DFT results

[r²SCAN] CoNi3 (space group Imm2): C44 = 71.4 GPa, C55 = 81.7 GPa, C66 = 60.3 GPa